Computed values

[revPBE] Zr2SnPtS8 (zirconium tin platinum sulfide) in C2/m, No. 12 (remark: doubtful: it includes the strain energy of another functional's geometry): E_rel (reference: C2/m ordering, 67% unlike pairs) = -0.095 meV/atom
[DFT (LDA)] Zr2TiSnS8 in C2/c (remark: doubtful: it includes the strain energy of another functional's geometry): E_rel (reference: C2/m ordering, 67% unlike pairs) = -2.995 meV/atom